[r2SCAN+rVV10] orthorhombic Cr₂Se₂S (space group Pna2₁): net magnetization = 1.2 μ_B/atom
[r2SCAN] monoclinic TbInZrS₅ (space group P2₁/c) (remark: 4f moments left out): net magnetization = 0.0 μ_B/atom
[r2SCAN] trigonal Sr₅CaRu₃H₁₈ (space group P3m1): net magnetization = 0.0 μ_B/atom
[r2SCAN] orthorhombic HfP₂S₆ (space group Fdd2): net magnetization = 0.0 μ_B/atom
[r2SCAN+rVV10] triclinic SbS₂F₆ (space group P1̄): net magnetization = 0.0 μ_B/atom
[r2SCAN+rVV10] LaYHfSe5 (space group P21/c): net magnetization = 0.0 μ_B/atom
[r2SCAN] hexagonal MgBeO₂ (space group P6₃mc): net magnetization = 0.0 μ_B/atom
[r2SCAN+U] CuFeHf2O6 (space group Pca21): net magnetization = 0.0 μ_B/atom
[r2SCAN+D4] rhombohedral W₄S₉ (space group R3m): net magnetization = 0.0 μ_B/atom
[r2SCAN] AlRuO3 (space group P-1): net magnetization = 0.0 μ_B/atom
[r2SCAN+rVV10] orthorhombic ZrSnS₄ (space group Imma): net magnetization = 0.0 μ_B/atom
[r2SCAN+U] monoclinic CuMn₂O₃ (space group C2/m): net magnetization = 0.0 μ_B/atom
[r2SCAN+rVV10] orthorhombic Au₃IrOF₄ (space group Cmme) (remark: the magnetic order is undecided): net magnetization = 0.1 μ_B/atom
[r2SCAN] rhombohedral Cr₃SnS₈ (space group R3̄m) (remark: the magnetic order is undecided): net magnetization = 0.5 μ_B/atom
[r2SCAN] Pd6Se (space group Pnma): net magnetization = 0.0 μ_B/atom
[vdW-DF3-opt2] Ge2SbTe2 (space group R3m): net magnetization = 0.0 μ_B/atom